SnV2(P2O7)2 in P1, No. 1 by r2SCAN+U shifted to the HSE06 gap → refractive index in the long-wavelength limit 1.77, high-frequency dielectric constant 3.12, refractive index at a wavelength of 589 nm 1.80, Δn(λ → ∞) 0.061, birefringence at a wavelength of 589 nm 0.071, Abbe number 34
HfRh4In3 in I4/mmm by r2SCAN → Bader partial charge averaged over Hf sites 1.75 e, Bader partial charge averaged over Rh sites -0.87 e, Bader partial charge averaged over In sites 0.58 e
Ag4SO4 in I-42m, No. 121 by r2SCAN → V_zz(Ag) 10.5 ×10²¹ V/m², Ag quadrupolar asymmetry parameter η_Q 0.66, V_zz(S) -0.09 ×10²¹ V/m², S quadrupolar asymmetry parameter η_Q 0.00, unsigned quadrupole coupling constant (QCC) of S 0.157 MHz, S NQR frequency ν_NQR (highest line) 0.079 MHz
Fe2CoZn in P4/mmm, No. 123 by r2SCAN → Fe-3d N(E_F) per eV per Fe atom 0.46, Co-3d N(E_F) per eV per Co atom 0.38, Zn-3d N(E_F) per eV per Zn atom 0.010
YSc3As4 in Cmmm by r2SCAN → unscreened free-carrier plasma energy ħω_p 2.33 eV, lowest bulk plasmon energy 0.60 eV, width of the transparency window above the plasmon 0.00 eV, solar energy absorption of an opaque layer 59 %, daylight transmittance of a 10 nm film 33 %, width of the hyperbolic frequency range 0.00 eV
CaLaRh2As2 in Imm2, No. 44 by r2SCAN → nearest-neighbour Rh–As distance 2.40 Å, nearest-neighbour La–Rh distance 3.16 Å, nearest-neighbour Ca–As distance 3.19 Å
HfZr2Au in P4mm, No. 99 by r2SCAN → small-sphere absorption in water over the 400–700 nm range 15 μm²/μm³, small-sphere absorption in water over the 700–1350 nm range 4.0 μm²/μm³
Cs3Pb2US6 in C2/m, No. 12 by r2SCAN+rVV10 → electron effective mass 5.10 mₑ